Simulation summary

Crystal  Symmetry  Case  Method  ¹⁷O A$_{iso}$ [MHz]  Uniaxial hyperfine constant b of the oxygen-17 nucleus (A∥ = a + 2b) [MHz]  ¹⁷O NQCC [MHz]  EFG asymmetry parameter η  Integrated spin magnetization in the atom's Voronoi volume [electrons]  s-orbital spin population in the atom's PAW sphere [electrons]
α-Al$_2$O$_3$  No. 167  Cd$_{Al}$, charge 0, spin 1/2, about C1 symmetry, nucleus: O with 3 Al at 1.83 to 1.97 Å and 1 Cd at 2.03 Å, 4.11 Å from the atom with the most spin  DFT-HSE06  -28.9  -38.3  -4.46  0.62  0.221  0.005